Computed values

[DFT (LDA)] Ti4CoSn(101) slab (space group P4/mcc), 4.0 Å thick (remark: doubtful: it includes the strain energy of another functional's geometry): surface energy σ = 1.80 J/m2
[DFT-r2SCAN] Zn5Se3Te2(11-20) slab (space group R3m), 4.1 Å thick: surface energy σ = 0.27 J/m2
[optPBE-vdW] Hf5AlPb2(101) slab (space group I4/mcm), 12.3 Å thick (remark: doubtful: it includes the strain energy of another functional's geometry): surface energy σ = 1.59 J/m2
[PET-OMat-S (machine-learned potential)] Ta3Mo(010) slab (space group Immm), 9.2 Å thick: surface energy σ = 2.44 J/m2
[EAM (force field)] Zr4PdAg(101) slab (space group P4/mmm), 12.6 Å thick: surface energy σ = 1.56 J/m2
[mBEEF] SrRuOsO6 (space group P312), (11-20) surface, 5.3 Å film (remark: doubtful: it includes the strain energy of another functional's geometry): surface energy σ = 0.67 J/m2
[SOGGA] CoNi2Zn (space group I4/mmm), (100) surface, 3.5 Å film (remark: doubtful: it includes the strain energy of another functional's geometry): surface energy σ = 2.31 J/m2
[DFT-HSE06] Ag2In2Sn(101) slab (space group P4/mbm), 6.1 Å thick (remark: doubtful: it includes the strain energy of another functional's geometry): surface energy σ = 0.40 J/m2
[DFT (LDA)] Cd2In2O5(11-20) slab (space group R3m), 7.1 Å thick (remark: doubtful: it includes the strain energy of another functional's geometry): surface energy σ = 1.03 J/m2
[DFT-HSE06] Fe4Al3(101) slab (space group I4/mmm), 8.7 Å thick (remark: doubtful: it includes the strain energy of another functional's geometry): surface energy σ = 1.84 J/m2
[DFT-r2SCAN] TiPdIn(10-10) slab (space group P63/mmc), 16.0 Å thick: surface energy σ = 1.72 J/m2
[DFT (LDA)] In3Ga2Te5(110) slab (space group I4/mmm), 9.1 Å thick (remark: doubtful: it includes the strain energy of another functional's geometry): surface energy σ = 0.38 J/m2
[PET-OMAD-S (machine-learned potential)] LaTi2Rh2(100) slab (space group I4/mmm), 4.3 Å thick: surface energy σ = 1.49 J/m2
[r2SCAN+D4] InGa2As2Sb(010) slab (space group Cm), 6.3 Å thick: surface energy σ = 0.72 J/m2
[DFT (LDA)] Zn2InAl2(100) slab (space group I4/mmm), 4.0 Å thick (remark: doubtful: it includes the strain energy of another functional's geometry): surface energy σ = 1.01 J/m2
[r2SCAN+D3(BJ)] ScSbO4(001) slab (space group P21/c), 5.3 Å thick: surface energy σ = 1.66 J/m2
[DFT-PBEsol] Ca2CuGe2(010) slab (space group C2/m), 6.5 Å thick: surface energy σ = 1.18 J/m2
[DFT-HSE06] CsVSe2(001) slab (space group C2/c), 5.3 Å thick (remark: doubtful: it includes the strain energy of another functional's geometry): surface energy σ = 0.42 J/m2
[BEEF-vdW] SrCo2Sb2(101) slab (space group I4/mmm), 12.0 Å thick (remark: doubtful: it includes the strain energy of another functional's geometry): surface energy σ = 0.88 J/m2
[CHGNet 0.3.0 (machine-learned potential)] EuFe2P2(101) slab (space group I4/mmm), 3.5 Å thick: surface energy σ = 0.95 J/m2
[r2SCAN+D4] K2Li3Br5(010) slab (space group C2/m), 8.4 Å thick: surface energy σ = 0.26 J/m2
[DFT (LDA)] Nb3In (space group P4/mmm), (110) surface, 9.6 Å film (remark: doubtful: it includes the strain energy of another functional's geometry): surface energy σ = 2.14 J/m2
[AM05] Sc2HfGe2(100) slab (space group P4/mbm), 7.1 Å thick (remark: doubtful: it includes the strain energy of another functional's geometry): surface energy σ = 2.06 J/m2
[DFT-PBEsol] SrRu2GeAs (space group I4mm), (100) surface, 4.2 Å film: surface energy σ = 1.65 J/m2
[DFT-r2SCAN] Au3In3Sn (space group R-3), (10-11) surface, 13.1 Å film: surface energy σ = 0.48 J/m2
[r2SCAN+rVV10] NbMoSi(001) slab (space group Pnma), 4.0 Å thick: surface energy σ = 2.84 J/m2
[r2SCAN+SOC] Zr3TaC2N2 (space group R-3m), (11-20) surface, 8.0 Å film (remark: doubtful: it includes the strain energy of another functional's geometry): surface energy σ = 3.14 J/m2
[PET-MAD-S 1.6 (machine-learned potential)] IrSbTe (space group P213), (001) surface, 6.4 Å film: surface energy σ = 1.05 J/m2
[DFT-HSE06] Co8N(111) slab (space group Fm-3m), 16.4 Å thick (remark: doubtful: it includes the strain energy of another functional's geometry): surface energy σ = 1.61 J/m2
[HSEsol] Ti3Pd3Ge2Si (space group P-62m), (10-10) surface, 5.7 Å film (remark: doubtful: it includes the strain energy of another functional's geometry): surface energy σ = 2.31 J/m2
[r2SCAN+SOC] YRu4Sn6 (space group I-42m), (001) surface, 14.7 Å film (remark: doubtful: it includes the strain energy of another functional's geometry): surface energy σ = 1.53 J/m2
[BEEF-vdW] Hf2N2O(010) slab (space group P21/m), 3.4 Å thick (remark: doubtful: it includes the strain energy of another functional's geometry): surface energy σ = 1.31 J/m2